First-principles data

Ag2PdO2 [C2/m] by r²SCAN → electron effective mass for density of states calculations 1.8 m_e, CB effective density of states at 300 K 6e+19 cm⁻³, energy distance from the lowest conduction band to the next 1.69 eV, hole mass 1.6 m_e, hole DOS effective mass 5.3 m_e, effective density of states in the valence band at 300 K 3e+20 cm⁻³
calcium rhodium niobium oxide Ca2RhNbO6 [P21/c, no. 14] by r²SCAN → electron effective mass for density of states calculations 1.4 m_e, CB effective density of states at 300 K 4.1e+19 cm⁻³, energy distance from the lowest conduction band to the next 0.00 eV, hole mass 4.4 m_e, hole DOS effective mass 13 m_e, effective density of states in the valence band at 300 K 1.1e+21 cm⁻³
mercury vanadium chloride HgV4Cl8 [C2/m, no. 12] by r2SCAN+U → electron effective mass for density of states calculations 7.3 m_e, CB effective density of states at 300 K 5e+20 cm⁻³, energy separation to the next conduction band of the same spin 0.01 eV, hole mass 1.3 m_e, hole DOS effective mass 5.0 m_e, effective density of states in the valence band at 300 K 2.8e+20 cm⁻³
C30H22Br8Cd2N4O12 [P-1, no. 2] by r2SCAN+rVV10 → electron effective mass for density of states calculations 3.3 m_e, CB effective density of states at 300 K 1.5e+20 cm⁻³, energy distance from the lowest conduction band to the next 0.04 eV, hole mass 4.5 m_e, hole DOS effective mass 4.9 m_e, effective density of states in the valence band at 300 K 2.7e+20 cm⁻³
copper tungsten telluride Cu2WTe4 [I-42m, no. 121] by r2SCAN+rVV10 → electron effective mass for density of states calculations 1.5 m_e, CB effective density of states at 300 K 4.5e+19 cm⁻³, energy distance from the lowest conduction band to the next 0.03 eV, hole mass 0.66 m_e, hole DOS effective mass 2.3 m_e, effective density of states in the valence band at 300 K 9e+19 cm⁻³
RbSr4(BO3)3 [Ama2] by r²SCAN → electron effective mass for density of states calculations 0.49 m_e, CB effective density of states at 300 K 8.5e+18 cm⁻³, energy distance from the lowest conduction band to the next 0.73 eV, hole mass 9.2 m_e, hole DOS effective mass 8.5 m_e, effective density of states in the valence band at 300 K 6.2e+20 cm⁻³
KMgSbTe3 [P21/m, no. 11] by r2SCAN+rVV10 → electron effective mass for density of states calculations 0.41 m_e, CB effective density of states at 300 K 6.5e+18 cm⁻³, energy distance from the lowest conduction band to the next 0.43 eV, hole mass 0.64 m_e, hole DOS effective mass 1.9 m_e, effective density of states in the valence band at 300 K 6.5e+19 cm⁻³
Rb2Mg3O4 [C2/c] by r²SCAN → electron effective mass for density of states calculations 0.38 m_e, CB effective density of states at 300 K 5.9e+18 cm⁻³, energy distance from the lowest conduction band to the next 1.95 eV, hole mass 8.1 m_e, hole DOS effective mass 14 m_e, effective density of states in the valence band at 300 K 1.3e+21 cm⁻³
ordered AgIn0.5Ga0.5Te2 [I-42m, no. 121] by r2SCAN+rVV10 → electron effective mass for density of states calculations 0.050 m_e, CB effective density of states at 300 K 2.8e+17 cm⁻³, energy distance from the lowest conduction band to the next 1.61 eV, hole mass 0.44 m_e, hole DOS effective mass 1.0 m_e, effective density of states in the valence band at 300 K 2.6e+19 cm⁻³
barium tin oxide BaSnO3 [C2/c, no. 15] by r²SCAN → electron effective mass for density of states calculations 0.44 m_e, CB effective density of states at 300 K 7.3e+18 cm⁻³, energy distance from the lowest conduction band to the next 1.86 eV, hole mass 12 m_e, hole DOS effective mass 13 m_e, effective density of states in the valence band at 300 K 1.1e+21 cm⁻³
Li-Ta-Co-Ga compound LiTaCoGa [F-43m, no. 216] by r²SCAN → electron effective mass for density of states calculations 7.0 m_e, CB effective density of states at 300 K 4.7e+20 cm⁻³, energy distance from the lowest conduction band to the next 0.34 eV, hole mass 0.54 m_e, hole DOS effective mass 1.8 m_e, effective density of states in the valence band at 300 K 5.9e+19 cm⁻³
C7H17NO2Si [P21, no. 4] by r2SCAN+rVV10 → electron effective mass for density of states calculations 4.0 m_e, CB effective density of states at 300 K 2e+20 cm⁻³, energy distance from the lowest conduction band to the next 0.01 eV, hole mass 19 m_e, hole DOS effective mass 12 m_e, effective density of states in the valence band at 300 K 1e+21 cm⁻³